formula & space group & theory & remark & result \\
\hline
tetragonal Ag-Al compound Ag$_5$Al$_4$ & No. 139 & EAM (force field) & - & isotropic shear modulus μ (Hill approximation) 30.84 GPa; Young's modulus (Voigt–Reuss–Hill average) 84.22 GPa; elastic tensor component C$_{11}$ 152.8 GPa; elastic tensor component C$_{12}$ 69.31 GPa; elastic tensor component C$_{13}$ 91.04 GPa; elastic tensor component C$_{33}$ 131.5 GPa \\
orthorhombic Fr$_3$KBr$_2$Cl$_2$ & No. 65 & HSE06 & - & isotropic shear modulus μ (Hill approximation) 5.83 GPa; Young's modulus (Voigt–Reuss–Hill average) 15.03 GPa; mixing enthalpy with respect to Cmmm Fr$_3$KBr$_4$ and Cmmm Fr$_3$KCl$_4$ 1.690 meV per atom; ν$_{VRH}$ 0.289; polycrystalline longitudinal sound velocity 2.151 km s⁻¹; S-wave velocity of the polycrystalline material 1.171 km s⁻¹ \\
Ca6S4SeTe & No. 5 & GGA-PBEsol & - & isotropic shear modulus μ (Hill approximation) 36.38 GPa; Young's modulus (Voigt–Reuss–Hill average) 89.33 GPa; mixing enthalpy with respect to C2/m Ca$_6$SeTe$_5$ and C2/m Ca$_6$SeS$_5$ 30.53 meV per atom; ν$_{VRH}$ 0.228; polycrystalline longitudinal sound velocity 5.617 km s⁻¹; S-wave velocity of the polycrystalline material 3.336 km s⁻¹ \\
orthorhombic Sr-Ni-Sn-Pb compound SrNiSn$_2$Pb & No. 44 & PET-OMat-S (machine-learned potential) & - & isotropic shear modulus μ (Hill approximation) 17.04 GPa; Young's modulus (Voigt–Reuss–Hill average) 46.13 GPa; highest Γ-point phonon frequency of the simulation cell 204.9 cm⁻¹; mixing enthalpy with respect to I4mm SrNiPb$_3$ and I4mm SrNiSn$_3$ 11.34 meV per atom; ν$_{VRH}$ 0.354; polycrystalline longitudinal sound velocity 3.168 km s⁻¹ \\
monoclinic Hg$_7$Se$_2$Te$_5$ & No. 8 & GGA-PBEsol & - & isotropic shear modulus μ (Hill approximation) 12.94 GPa; Young's modulus (Voigt–Reuss–Hill average) 35.36 GPa; ν$_{VRH}$ 0.366 \\
monoclinic Na$_7$LiO$_8$ (sodium lithium oxide) & No. 12 & SevenNet-l3i5 (machine-learned potential) & - & isotropic shear modulus μ (Hill approximation) 20.39 GPa; Young's modulus (Voigt–Reuss–Hill average) 53.22 GPa; highest Γ-point phonon frequency of the simulation cell 792.8 cm⁻¹; ν$_{VRH}$ 0.305; polycrystalline longitudinal sound velocity 5.403 km s⁻¹; S-wave velocity of the polycrystalline material 2.861 km s⁻¹ \\
orthorhombic Hf-Zr-In-Bi compound Hf$_5$Zr$_3$In$_2$Bi$_2$ & No. 44 & SevenNet-0 (machine-learned potential) & doubtful: it relaxed to a cell whose proportions differ from the given one's by over 8% & isotropic shear modulus μ (Hill approximation) 24.74 GPa; Young's modulus (Voigt–Reuss–Hill average) 68.69 GPa; highest Γ-point phonon frequency of the simulation cell 139.8 cm⁻¹; mixing enthalpy with respect to Cmmm Hf$_4$InBi and Cmmm Zr$_4$InBi 1.657 meV per atom; ν$_{VRH}$ 0.388; polycrystalline longitudinal sound velocity 3.518 km s⁻¹ \\
tetragonal Zr-Ni-Ag compound Zr$_2$Ni$_2$Ag & No. 127 & PET-OMat-S (machine-learned potential) & - & isotropic shear modulus μ (Hill approximation) 43.89 GPa; Young's modulus (Voigt–Reuss–Hill average) 118.1 GPa; elastic tensor component C$_{11}$ 176.6 GPa; elastic tensor component C$_{12}$ 90.59 GPa; elastic tensor component C$_{13}$ 112.8 GPa; elastic tensor component C$_{33}$ 159.4 GPa \\
monoclinic Zn$_7$S$_3$Te$_3$Se & No. 8 & MACE-MPA-0 (machine-learned potential) & - & isotropic shear modulus μ (Hill approximation) 22.95 GPa; Young's modulus (Voigt–Reuss–Hill average) 59.68 GPa; highest Γ-point phonon frequency of the simulation cell 287.3 cm⁻¹; mixing enthalpy with respect to Imm2 Zn$_7$S$_3$Te$_4$ and Imm2 Zn$_7$S$_3$Se$_4$ 4.322 meV per atom; ν$_{VRH}$ 0.300; polycrystalline longitudinal sound velocity 4.049 km s⁻¹ \\
monoclinic Ag$_3$CdHg$_2$P$_3$S$_{12}$ & No. 5 & PET-MAD-S 1.6 (machine-learned potential) & - & isotropic shear modulus μ (Hill approximation) 9.32 GPa; Young's modulus (Voigt–Reuss–Hill average) 25.48 GPa; highest Γ-point phonon frequency of the simulation cell 532.5 cm⁻¹; mixing enthalpy with respect to I$\bar{4}$ AgHgPS$_4$ and I$\bar{4}$ AgCdPS$_4$ -0.153 meV per atom; ν$_{VRH}$ 0.367; polycrystalline longitudinal sound velocity 3.240 km s⁻¹ \\
triclinic In$_3$GaS$_6$ (indium gallium sulfide) & No. 1 & PET-OMat-S+D3(BJ) (machine-learned potential) & - & isotropic shear modulus μ (Hill approximation) 17.71 GPa; Young's modulus (Voigt–Reuss–Hill average) 44.35 GPa; highest Γ-point phonon frequency of the simulation cell 372.8 cm⁻¹; ν$_{VRH}$ 0.252; polycrystalline longitudinal sound velocity 3.624 km s⁻¹; S-wave velocity of the polycrystalline material 2.086 km s⁻¹ \\
L12 ZnPt3 & Pm-3m & r²SCAN & doubtful & isotropic shear modulus μ (Hill approximation) 76.56 GPa; Young's modulus (Voigt–Reuss–Hill average) 207.2 GPa; ν$_{VRH}$ 0.353; polycrystalline longitudinal sound velocity 4.299 km s⁻¹; S-wave velocity of the polycrystalline material 2.046 km s⁻¹; θ$_D$ from elastic constants 279.3 K \\
rhombohedral Mg-Ag-Sn compound Mg$_8$Ag$_6$Sn & No. 148 & MACE-MPA-0 (machine-learned potential) & - & isotropic shear modulus μ (Hill approximation) 21.16 GPa; Young's modulus (Voigt–Reuss–Hill average) 55.29 GPa; elastic tensor component C$_{11}$ 73.93 GPa; elastic tensor component C$_{12}$ 37.85 GPa; elastic tensor component C$_{13}$ 27.65 GPa; elastic tensor component C$_{33}$ 95.35 GPa \\
orthorhombic Co-Ag compound Co$_7$Ag$_3$ & No. 38 & PET-OMat-S (machine-learned potential) & - & isotropic shear modulus μ (Hill approximation) 35.79 GPa; Young's modulus (Voigt–Reuss–Hill average) 97.96 GPa; ν$_{VRH}$ 0.368; polycrystalline longitudinal sound velocity 4.310 km s⁻¹; S-wave velocity of the polycrystalline material 1.967 km s⁻¹; θ$_D$ from elastic constants 279.2 K \\
hexagonal Sr-Pt-Ga compound SrPtGa & No. 187 & PET-OMAD-S (machine-learned potential) & - & isotropic shear modulus μ (Hill approximation) 20.04 GPa; Young's modulus (Voigt–Reuss–Hill average) 54.51 GPa; elastic tensor component C$_{11}$ 119.2 GPa; elastic tensor component C$_{12}$ 91.30 GPa; elastic tensor component C$_{13}$ 35.57 GPa; elastic tensor component C$_{33}$ 71.20 GPa \\
monoclinic Cd$_2$Hg$_8$Se$_3$STe$_6$ & No. 6 & PET-MAD-S 1.6 (machine-learned potential) & - & isotropic shear modulus μ (Hill approximation) 12.25 GPa; Young's modulus (Voigt–Reuss–Hill average) 33.42 GPa; highest Γ-point phonon frequency of the simulation cell 224.3 cm⁻¹; mixing enthalpy with respect to R3m CdHg$_4$Se$_2$Te$_3$ and R3m CdHg$_4$S$_2$Te$_3$ 0.483 meV per atom; ν$_{VRH}$ 0.364; polycrystalline longitudinal sound velocity 2.809 km s⁻¹ \\